First-principles data

formula  system  functional  remark  oxygen K-edge photoabsorption onset (defined by σ reaching 0.25 Mb) [eV]  spectral centroid E_c of the oxygen K-edge absorption in the range 528 to 548 eV [eV]  O K-edge XAS peak position (1st of 4 peaks) [eV]  O K-edge XAS peak position (peak 2 of 4) [eV]  hν at O K-edge XAS peak 3 of 4 [eV]  position of the 4th of 4 absorption peaks at the O K edge [eV]
amorphous In-Ga-Zn oxide (In:Ga:Zn = 4:2:3)  O atom (neighbours Zn at 1.93 Å (which has 4 O), Zn at 1.96 Å (5 O), In at 2.12 Å (5 O), Zn at 2.32 Å (5 O)), defect-free, quenched sample 4, 1 eV broadening, energy scale calibrated to ZnO's measured peak  LAK with a full core hole on r2SCAN geometries  such values missed their lab check; a learned potential made the glass  531.41  538.36  534.2  536.2  539.2  541.4